[DFT-r2SCAN] ScTi3B5O (Cmcm): net magnetic moment μ = 0.01 μB per atom
[r2SCAN+rVV10] C2H4O3Se (P-1): net magnetic moment μ = 0.00 μB per atom
[r2SCANh] Rb2Li2Lu2O5 (P3m1): net magnetic moment μ = 0.00 μB per atom
[r2SCAN+rVV10] BiBeO2Cl (C222_1): net magnetic moment μ = 0.00 μB per atom